{"compound": "FeCoPt5", "space_group": "R3m, rhombohedral", "method": "optPBE-vdW", "remark": "doubtful: it includes the strain energy of another functional's geometry", "E_f [eV atom⁻¹]": -0.08}
{"compound": "ordered TiIn0.8Ga0.2", "space_group": "P4/mmm, tetragonal", "method": "OFR2", "remark": "doubtful: it includes the strain energy of another functional's geometry", "E_f [eV atom⁻¹]": -0.29}
{"compound": "TaPd", "space_group": "Pm-3m, cubic", "method": "GGA-PBEsol", "E_f [eV atom⁻¹]": -0.02}
{"compound": "TiMnPtTl", "space_group": "F-43m, cubic", "method": "r²SCAN", "remark": "doubtful", "E_f [eV atom⁻¹]": -0.20}
{"compound": "K3GaH2F4", "space_group": "C2/m", "method": "TM", "remark": "doubtful: it includes the strain energy of another functional's geometry", "E_f [eV atom⁻¹]": -2.02}
{"compound": "Pd2Li13", "space_group": "P-1, triclinic", "method": "GGA-PBEsol", "E_f [eV atom⁻¹]": -0.13}
{"compound": "Hg3Zn4Te7", "space_group": "R3m, rhombohedral", "system": "R3m configuration, 43% heteroatomic pairs", "method": "r²SCAN", "E_f [eV atom⁻¹]": -0.38}
{"compound": "ordered Sn0.2Ge0.8Se", "space_group": "Immm, orthorhombic", "method": "SOGGA11", "E_f [eV atom⁻¹]": -0.22}
{"compound": "ordered Cr3Sn0.5Si0.5", "space_group": "P-3, trigonal", "method": "PET-OMat-S (machine-learned potential)", "E_f [eV atom⁻¹]": -0.02}
{"compound": "Ga2In4As3Sb3", "space_group": "P3m1, trigonal", "method": "PBEsol+D3", "remark": "doubtful: it includes the strain energy of another functional's geometry", "E_f [eV atom⁻¹]": -0.09}
{"compound": "Zr4N2O5", "space_group": "I4cm, tetragonal", "method": "WC", "remark": "doubtful: it includes the strain energy of another functional's geometry", "E_f [eV atom⁻¹]": -3.10}
{"compound": "Ag3AsS4", "space_group": "Pmn21, orthorhombic", "method": "GGA-PBEsol", "E_f [eV atom⁻¹]": -0.09}
{"compound": "cubic Ca2Ge", "method": "rSCAN", "remark": "doubtful: it includes the strain energy of another functional's geometry", "E_f [eV atom⁻¹]": -0.70}
{"compound": "Mo2Ag2NiAl3", "space_group": "P4mm, tetragonal", "method": "r²SCAN", "E_f [eV atom⁻¹]": 0.08}
{"compound": "IrGe4", "space_group": "P3121, trigonal", "method": "r²SCAN", "E_f [eV atom⁻¹]": -0.13}
{"compound": "Hf3IrPdIn3", "space_group": "P-6, hexagonal", "method": "MS-B86bl", "remark": "doubtful: it includes the strain energy of another functional's geometry", "E_f [eV atom⁻¹]": -0.60}
{"compound": "V2Fe3Al", "space_group": "P4/mmm", "method": "WC", "E_f [eV atom⁻¹]": -0.34}
{"compound": "Pb2HgZnS4", "space_group": "R3m, rhombohedral", "method": "MACE-MPA-0 (machine-learned potential)", "E_f [eV atom⁻¹]": -0.37}
{"compound": "VCo4Al3", "space_group": "P4/mmm, tetragonal", "method": "HSE", "E_f [eV atom⁻¹]": -0.44}
{"compound": "Pd9InSn2", "space_group": "P4/mmm, tetragonal", "method": "r²SCAN", "E_f [eV atom⁻¹]": -0.49}
{"compound": "Ni2Ru3", "space_group": "Immm, orthorhombic", "method": "GGA-PBEsol", "E_f [eV atom⁻¹]": 0.13}
{"compound": "PtIn7", "space_group": "Fm-3m", "method": "GGA-PBEsol", "E_f [eV atom⁻¹]": 0.03}
{"compound": "Zr4Ni5Pt3Sn4", "space_group": "P-43m, cubic", "method": "PET-OMat-S (machine-learned potential)", "E_f [eV atom⁻¹]": -0.59}
{"compound": "Zr2MoCoIr2Si3", "space_group": "Amm2", "method": "GGA-PBEsol", "E_f [eV atom⁻¹]": -0.89}
{"compound": "NaRuS2", "space_group": "P-3m1", "method": "PET-OMat-S (machine-learned potential)", "E_f [eV atom⁻¹]": -0.59}
{"compound": "B2 NiAl", "space_group": "Pm-3m", "measured": "formation enthalpy = -28.3 kcal/mol (CsCl type, 298 K)", "method": "r²SCAN", "E_f [eV atom⁻¹]": -0.69}
{"compound": "Sn3Hg3Se2Te4", "space_group": "C2/m", "system": "C2/m order with 50% unlike pairs", "method": "PET-OMAD-S (machine-learned potential)", "E_f [eV atom⁻¹]": -0.22}
{"compound": "AgFe2GaTe4", "space_group": "Aem2, orthorhombic", "method": "BEEF-vdW", "remark": "not the ground state; doubtful: it includes the strain energy of another functional's geometry", "E_f [eV atom⁻¹]": 0.04}
{"compound": "MgCdRh8Zn4Ge2", "space_group": "I4/mmm, tetragonal", "method": "SevenNet-l3i5 (machine-learned potential)", "E_f [eV atom⁻¹]": -0.46}
{"compound": "Ta2Os", "space_group": "P-3m1", "method": "GGA-PBEsol", "E_f [eV atom⁻¹]": -0.17}
{"compound": "SnSi6C3", "space_group": "R3m, rhombohedral", "method": "rev-vdW-DF2", "E_f [eV atom⁻¹]": 0.19}
{"compound": "EuCu", "space_group": "P63/mmc", "method": "SevenNet-l3i5 (machine-learned potential)", "E_f [eV atom⁻¹]": -0.15}